DFT results

With r²SCAN+U, we obtain for Bi2CoFeO6 in P2/c, #13 an energy of formation of -1.36 eV per atom.